## BN in F-43m, vacancy of B next to a vacancy of N, charge +1, spin 1/2, about Cs symmetry, nucleus: B with 4 N at 1.47 to 1.60 Å, 3.06 Å from the atom with the most spin, mean of 2 alike
r2SCAN on HSE06 geometries results
nuclear quadrupole coupling constant of ¹¹B: -1.37 MHz
local spin population from Voronoi analysis: -0.003 electrons

## 4H-SiC, defect pair of a B substitutional on C and a F substitutional on C, 4H polytype, charge +1, spin 1/2, on the quasi-cubic site of C and the quasi-cubic site of C, about C1 symmetry, nucleus: B with 4 Si at 1.87 to 1.96 Å, part of the defect, 4.9 Å from the atom with the most spin
HSE06 results
remark: this charge is never the stable one
nuclear quadrupole coupling constant of ¹¹B: 0.57 MHz
electric field gradient asymmetry parameter: 0.77
local spin population from Voronoi analysis: 0.013 electrons
integrated p spin density inside the atomic PAW sphere: 0.007 electrons